Calculated properties

Task: estimate the scalar-relativistic r2SCAN result for an isolated pair of neutral Na and Bi atoms (lowest electronic state found, the interaction energy over the bare nuclei's repulsion) (remark: not checked against measurements; lacks spin-orbit coupling, which matters here).
Answer: screening function (1.5 Å apart) 0.00192, screening function (1.6 Å apart) 0.00144, screening function (1.8 Å apart) 0.000804, screening function (2 Å apart) 0.000414, screening function (2.2 Å apart) 0.000141 and screening function (2.4 Å apart) -4.92e-05

Q: What does GGA-PBEsol give for wurtzite GaN with B on 8.33% of the cation sites ((0001) film at +3% biaxial strain, one quasi-random Ga44B4N48 cell) (remark: not checked against measurements)?
A: The lattice constant a is 3.224 Å and the lattice constant c is 5.028 Å.

Task: estimate the PBE0-D3(BJ)/SMD//B3LYP-D4 with no outer waters result for the aqueous conversion of [Fe(C3H5NO2S)(H2O)3]⁺ (octahedral, sextet, ligand bound by 1 amine N, 1 carboxyl O and 1 thiol S) to [Fe(C3H5NO2S)(H2O)4]⁺ (octahedral, sextet, ligand bound by 1 amine N and 1 thiol S) (balanced by liquid water; ligand, in any protonation state: L-cysteinate) (remark: not checked against measurements; a ligand is largely a radical, so the oxidation state is only formal).
Answer: standard Gibbs energy change at 25 °C 24.1 kJ/mol

Task: estimate the r2SCAN+rVV10 result for CoCp(CO)2 adsorbed on β-Si3N4(0001) with 6.0 OH and 6.0 NH per nm² (molecularly adsorbed at 0.67 per nm²) (remark: not checked against measurements; the surface is metastable, as it has a lower form).
Answer: adsorption energy (negative if bound) -0.66 eV

Q: What does PBEsol ΔSCF on r2SCAN geometries give for an O atom (bonded to 1 Al at 1.86 Å and 2 Hf at 2.02 to 2.14 Å; bonded to the added Al; 2.1 Å into the amorphous HfO2 from the electrode's outer plane) at Al on Ti's site (0.3 Å outside the electrode's outer plane) in a stack of a-HfO₂ between two TiN(001) contacts (remark: atoms' shifts narrowly missed their lab check; one small model of the interface; the stack has a lower, rebuilt form; the shift's zero is unsure by a few tenths of an eV)?
A: The core-level O 1s binding-energy shift (relative to the mean line 3 to 5.5 Å from the metal in the amorphous HfO2 without the defect) is -0.25 eV, the initial-state part of the O 1s shift (relative to the mean line 3 to 5.5 Å from the metal in the amorphous HfO2 without the defect) is -0.42 eV and the final-state (screening) part of the O 1s shift (relative to the mean line 3 to 5.5 Å from the metal in the amorphous HfO2 without the defect) is 0.17 eV.

Q: What does r2SCAN+rVV10 give for the tetragonal (P42/nmc) phase of ZrO₂ doped with Y on 12.5% of cation sites, with 3.12% of the O sites vacant for charge compensation (in-plane cell vectors of the polar phase's (111) plane scaled by -2% biaxial strain, own orientation of lowest energy, one special quasi-random Zr₂₈Y₄O₆₂ cell)?
A: The density is 6.023 g/cm³ and the effective polar phonon frequency is 245 cm-1.

Task: estimate the r2SCAN+rVV10 result for a 2-atom W cluster on Ge(100)-(2×1):H with one H on each dimer atom (lowest-energy configuration found, surface reaction allowed) (remark: it reacts with the surface, and a lower structure may well be missing).
Answer: shortest W-W distance within the cluster 2.39 Å, shortest distance to a surface H atom 1.71 Å, net Bader charge on the cluster 2.03 e, net Hirshfeld spin moment on the cluster 0.0 μB and adhesion energy against the free cluster frozen in this shape (positive if bound) 8.11 eV

Task: estimate the r2SCAN on r2SCAN+rVV10 geometries result for (Y_Al, O_N) defect pair at the 180° domain wall parallel to (112̄0) in hexagonal wurtzite AlN (armchair-type inversion boundary, defect complex of charge +1 at fractional coordinates (0.333, 0.667, 0) and (-0.333, 0.333, 0) of the nonpolar parent phase, one per 107 Å² of wall, flat-wall motion imposed) (remark: not checked against measurements; uncorrected for its images' field, which can attract the wall).
Answer: highest overall climb for the wall to pass the defect (easier direction) 2.151 eV and highest overall climb for the wall to pass the defect (harder direction) 2.193 eV

Q: What does harmonic transition-state theory on r2SCAN+rVV10//rev-vdW-DF2 give for *Ta(CH₃)Cl₂ → *TaCl₂ + *CH₃ on the Si-terminated (101̄2) facet of TaSi₂ (remark: the same calculation in rev-vdW-DF2 missed its lab check on barriers)?
A: The log10 of the backward rate constant in s⁻¹ (300 °C, per site at unit coverages) is 2.9.

Task: estimate the r2SCAN on HSE06 geometries result for interstitial N in wurtzite ZnO (P63mc) (charge +2, spin 1/2, about Cs symmetry, nucleus: Zn with 4 O at 1.93 to 2.15 Å, 2.88 Å from the atom with the most spin, mean of 2 alike) (remark: this charge is never the stable one).
Answer: quadrupole coupling eQVzz/h of ⁶⁷Zn 33.8 MHz and net spin on the atom (in its Voronoi cell) 0.009 electrons

Q: What does PBE0-D3(BJ)//ωB97X-D3(BJ) give for the gas-phase dissociative ionization e⁻ + InMeCl → InCl + CH3⁺ + 2 e⁻ (remark: not checked against measurements)?
A: The thermochemical threshold energy at 0 K is 10.61 eV.

Task: estimate the RPBE//r2SCAN+rVV10 result for the etch step *WBr + *Br → WBr2(g) (the W is an adatom, and takes Br from the terrace) on (110) surface of tungsten carrying 3.5 Br per nm² on the terrace (1.13 nm² slab cell) (remark: not checked against measurements; a higher saddle may lie on the way; the open-shell product is less sure).
Answer: overall barrier (largest rise from any state to a later one, desorption included) 5.52 eV